[transition-state theory on rev-vdW-DF2//r²SCAN+rVV10] bare amorphous HfO2, reaction Ru(dmbd)(CO)3 → Ru(dmbd)(CO)2* + CO (Ru(dmbd)(CO)3 = tricarbonyl(2,3-dimethylbutadiene)ruthenium), 1.19 nm² cell, gas at 10 Pa (remark: this method missed its lab check on sticking probabilities; a lower path may exist; one patch of a glass that a learned potential made): k_B T² d ln k/dT for the reaction from the adsorbed state at 250 °C = 1.30 eV, log10 of the rate constant from the adsorbed state in s⁻¹ at 250 °C = -0.5, log10 of the back-reaction rate constant in s⁻¹ at 250 °C = 9.8, log10 of the reaction probability at 250 °C = -10.4
[transition-state theory on HSE06-D3(BJ)//r²SCAN+rVV10] amorphous MoO3 surface bearing 4.1 OH groups per square nanometer, a model of the native oxide on Mo metal, reaction O-H* + Ru(tmm)(CO)3 → O-Ru(CO)3(tmm·H)* (Ru(tmm)(CO)3 = tricarbonyl(trimethylenemethane)ruthenium) at a full inhibitor layer of bis(dimethylamino)dimethylsilane (bound by SiMe2(NMe2)2 + H* → SiC4H12N* + C2H7N; 2.0 per nm²), 1.46 nm² cell, gas at 10 Pa (remark: not checked against measurements; a structure isn't fully relaxed; from a constrained structure, not a true saddle; one patch of a glass that a learned potential made; with estimated vibrations): k_B T² d ln k/dT for the reaction from the adsorbed state at 250 °C = 1.72 eV, log10 of the rate constant from the adsorbed state in s⁻¹ at 250 °C = -3.4, log10 of the back-reaction rate constant in s⁻¹ at 250 °C = 3.0, log10(forward TOF / s⁻¹) at 250 °C, without the back reaction = -12.6
[transition-state theory on optB88-vdW//r²SCAN+rVV10] W (110), bare, reaction [C3H4F3S]* + MoCl5 → Cl* + [C3H4F3S]MoCl4* at a full inhibitor layer of CF3C2H4SH (bound by CF3C2H4SH → C3H4SF3* + ½ H2; 6.1 per nm²), less one molecule per cell,, 1.48 nm² cell, gas at 10 Pa (remark: not checked against measurements; from a constrained structure, not a true saddle; the reference layer relaxed to a lower form; the top may be a constrained point on the way into the layer; with estimated vibrations): k_B T² d ln k/dT for the reaction from the adsorbed state at 400 °C = 1.23 eV, log10 of the rate constant from the adsorbed state in s⁻¹ at 400 °C = 2.5, log10 of the back-reaction rate constant in s⁻¹ at 400 °C = -12.3, log10 of the reaction probability at 400 °C = -10.6
[transition-state theory on optB88-vdW//r²SCAN+rVV10] Ru (0001), bare, reaction C3H8N* + H2O → NMe3 + OH* at a full inhibitor layer of trimethylamine (bound by NMe3 → C3H8N* + ½ H2; 3.2 per nm²), 1.57 nm² cell, gas at 10 Pa (remark: r2SCAN+rVV10 missed its lab check on layers' densities and losses; includes a rearrangement of the surface): k_B T² d ln k/dT for the reaction from the adsorbed state at 250 °C = 0.86 eV, log10 of the rate constant from the adsorbed state in s⁻¹ at 250 °C = 3.5
[transition-state theory on optB88-vdW//r²SCAN+rVV10] NH2/NH-terminated amorphous Si3N4 (4.3 NH2/nm², 4.3 NH/nm²), reaction N-H* + Hf(NMe2)4 → N-Hf(NMe2)3* + HNMe2 (Hf(NMe2)4 = tetrakis(dimethylamido)hafnium) at a full inhibitor layer of (3-aminopropyl)triethoxysilane (bound by APTES → SiC9H22NO3* + H*; 1.7 per nm²), less one molecule per cell,, 1.16 nm² cell, gas at 10 Pa (remark: not checked against measurements; its edge-sharing tetrahedra may be unusually reactive; one patch of a glass that a learned potential made; the slab has a lower form; with estimated vibrations): k_B T² d ln k/dT for the reaction from the adsorbed state at 250 °C = 0.32 eV, log10 of the rate constant from the adsorbed state in s⁻¹ at 250 °C = 10.0, log10 of the back-reaction rate constant in s⁻¹ at 250 °C = 10.6, log10 of the reaction probability at 250 °C = -4.0
[transition-state theory on rev-vdW-DF2//r²SCAN+rVV10] bare Rh(111), reaction [C6H6N]* + Ru(tmm)(CO)3 → [C6H6N]Ru(tmm)(CO)2* + CO (Ru(tmm)(CO)3 = tricarbonyl(trimethylenemethane)ruthenium) at a full inhibitor layer of aniline (bound by aniline → C6H6N* + ½ H2; 3.0 per nm²), less one molecule per cell,, 0.99 nm² cell, gas at 10 Pa (remark: not checked against measurements; from a constrained structure, not a true saddle; its electronic state is in doubt; r2SCAN+rVV10's magnetism here may be an artefact; with estimated vibrations): k_B T² d ln k/dT for the reaction from the adsorbed state at 250 °C = 0.33 eV, log10 of the rate constant from the adsorbed state in s⁻¹ at 250 °C = 8.2, log10 of the back-reaction rate constant in s⁻¹ at 250 °C = 0.7, log10(forward TOF / s⁻¹) at 250 °C, without the back reaction = -0.1
[transition-state theory on rev-vdW-DF2//r²SCAN+rVV10] (0001) surface of wurtzite CoO bearing 5.7 bridging OH groups per square nanometre, representing cobalt native oxide, reaction SiMe2(NMe2)2 → SiMe2(NMe2)* + NMe2* (SiMe2(NMe2)2 = bis(dimethylamino)dimethylsilane), 1.40 nm² cell, gas at 10 Pa (remark: this method missed its lab check on sticking probabilities; includes a rearrangement of the surface; this method nearly closes the oxide's gap): k_B T² d ln k/dT for the reaction from the adsorbed state at 250 °C = 0.66 eV, log10 of the rate constant from the adsorbed state in s⁻¹ at 250 °C = 8.5, log10(forward TOF / s⁻¹) at 250 °C, without the back reaction = -3.4
[transition-state theory on optB88-vdW//r²SCAN+rVV10] disordered RuO2 layer on Ru(0001), with 3.8 OH per nm² (a model of ruthenium's native oxide), reaction O-H* + MoO2Br2 → O-MoO2Br* + HBr, 1.57 nm² cell, gas at 10 Pa (remark: r2SCAN+rVV10 missed its lab check on sticking probabilities; includes a change of the surface's moments; its electronic state is in doubt; one patch of a glass that a learned potential made; the adsorbed molecule has a nearly broken bond): k_B T² d ln k/dT for the reaction from the adsorbed state at 250 °C = 0.83 eV, log10 of the rate constant from the adsorbed state in s⁻¹ at 250 °C = 5.6